[evGW0@r²SCAN] trigonal B4P3As (P3m1, no. 156), +1.2% shear strain between [11-20] and [1-100]: calculated lowest direct bandgap = 3.369 eV